DFT results

## a-SiO2 (4.1 OH/nm²), band of the bend of OH bonded to Si (mixed with the motion of the slab's own bonds; the lower in wavenumber of 2 such; one mode per cell) at the reacting site before the step O-H* + SiMe3Cl → O-SiMe2Cl* + CH4, in-plane cell area of 1.5 nm²
r2SCAN+rVV10 results
remark: one small patch, and a learned potential made the glass; less sure, as it couples to atoms that were held
relative contribution of the named vibration to the band: 70 %